Simulation summary

Hf₃Zr₂TiAg₆ (No. 35) by DFT (LDA) => E_form -0.15 eV atom⁻¹
Cu₂MoSe₄ (No. 121) by HSE12s => calculated Eg 1.50 eV
KNO2 (P21/c), (010) surface, 4.8 Å film by DFT (r2SCAN) => calculated Eg 3.15 eV
ω-WB₂, substitutional gallium impurity at the boron site (GaB) (site 1 of 3), 12.5% Ga by r2SCAN-L => N(E) within ~0.4 eV of EF 0.380 states/eV per atom
Ca₂CdBi₂ (No. 36) by hybrid DFT (HSE06) => calculated Eg 0.40 eV
Au₈Cu (No. 139) by DFT-PBEsol (remark: without LO-TO splitting) => highest phonon wavenumber at q = 0 (without LO–TO splitting) 146 cm^-1
Pd₃Se₂ (No. 63), (100)-oriented surface, 3.6 Å film by SOGGA => N(E) within ~0.2 eV of EF 0.427 states/eV per atom
cubic perovskite BaNbO₃ (No. 221), substitutional silicon impurity at the niobium site (SiNb), 1 in 7 by DFT-PBEsol => substitution energy 1.49 eV
Ba₂TiNbO₆ (No. 225), neutral titanium interstitial (Tiᵢ), 40-atom cell by DFT (LDA) => N(E) within ~0.4 eV of EF 0.249 states/eV per atom
LiMnO₂ (No. 70) by GW (G0W0@r2SCAN) => calculated largest Eg near the Fermi energy 3.274 eV, calculated highest occupied to lowest unoccupied eigenvalue gap 3.274 eV
hexagonal Mg₃BN₃, substitutional manganese impurity at the boron site (MnB), 1 in 6 by r2SCAN+rVV10 => net spin magnetisation per cell 4 μ_B, largest atomic spin magnetic moment 3.136 μ_B
Cu₂GeSeTe₂ (No. 44), (010)-oriented surface, 12.3 Å film by DFT (r2SCAN) => calculated Eg 0.00 eV
Mg₃Ni₄P₄ (No. 12), neutral vacancy on the magnesium sublattice (VMg) (6-fold site), 33-atom cell by DFT (LDA) => N(E) within ~0.4 eV of EF 0.442 states/eV per atom
KSrBi (No. 194), (101̄0)-oriented surface, 20.4 Å film by WC => surface energy per unit area 0.90 J/m^2
RhCo (No. 99) by DFT-PBEsol => magnetization M 0.90 Bohr magnetons per atom
Ca₂ScO₃, (001) slab, about 10 Å thick ({110} on the underlying cubic axes), with Sr for the outermost Ca by hybrid DFT (HSE06) => calculated Eg 0.00 eV
RbTlIn₂I₂Cl₂ (No. 10) by optB88-vdW => volume 40.4 Å3/atom
Ge₂C (No. 141), (110)-oriented surface, 7.4 Å film by DFT (r2SCAN) => N(E) within ~0.2 eV of EF 0.404 states/eV per atom
Pt4NiAu (P4/mmm) by PET-OMat-S (machine-learned potential) (remark: without LO-TO splitting) => highest phonon wavenumber at q = 0 (without LO–TO splitting) 232 cm^-1
Sn₂Pt₃S₂Se₈ (No. 156), neutral tin-on-selenium antisite (SnSe) (site 1 of 8), 45-atom cell, from the pure elements by DFT (LDA) (remark: doubtful: it includes the strain energy of another functional's geometry) => ΔEf 0.74 eV
SnGeSe₃ (No. 162) by DFT (LDA) => N(E) within ~0.2 eV of EF 0.454 states/eV per atom
ordered La₄As₂.₅P₀.₅ (No. 82), neutral vacancy on the lanthanum sublattice (VLa) (3-fold site), 28-atom cell by DFT (r2SCAN) => mean outward relaxation of the nearest neighbours around the defect 0.202 Å, max. displacement of host atoms 0.362 Å
zircon-type BiVO₄, substitutional magnesium impurity at the bismuth site (Mg_Bi), 1 in 6 by hybrid DFT (HSE06) => calculated largest Eg near the Fermi energy 3.216 eV, calculated highest occupied to lowest unoccupied eigenvalue gap 0.000 eV
NbCuTe₂ (No. 11), (010)-oriented surface, 3.8 Å film by DFT-PBEsol => surface energy per unit area 0.68 J/m^2